{"compound": "the reaction SiClCH3* → SiCH3* + Cl* on Si-terminated C54-TiSi2(111)", "method": "RPBE//rev-vdW-DF2", "remark": "not checked against measurements", "ΔE_rxn (species adsorbed separately) [eV]": 0.22}
{"compound": "the reaction TiCpNCl2* → TiNCl2* + (Cp)* on N/Ti-terminated TiN(100)", "method": "rev-vdW-DF2", "remark": "this method puts whole depositions too far uphill", "ΔE_rxn (species adsorbed separately) [eV]": -0.17}
{"compound": "CH2CHO* dissociation to CHCHO* + H* at the (111) surface of copper", "method": "r²SCAN+rVV10//rev-vdW-DF2", "remark": "not checked against measurements", "ΔE_rxn (species adsorbed separately) [eV]": 0.32}
{"compound": "a-Si3N4 with 4.3 NH2/nm² and 4.3 NH/nm²", "system": "etch step (*N)2(*NH)SiF + HF(g) + H2O(g) → (*N)(*NH)SiF2 + *NH + H2O(g) (HF breaking the Si-N back bond (to *N), with H2O as the proton's relay), fourfold-coordinated Si, initially 1.61 Å from F and 1.70/1.78/1.82 Å from its N neighbors, 1.78 Å bond dissociates, 1.16 nm² simulation cell", "method": "r²SCAN+rVV10", "remark": "not checked against measurements; its edge-sharing tetrahedra may be unusually reactive; one patch of a glass that a learned potential made; one site of one small amorphous model; the surface is metastable, as it has a lower form", "net energy change from isolated reactants to isolated products [eV]": -1.28, "relative energy of the adsorbed product state (separated reactants = 0) [eV]": -1.86}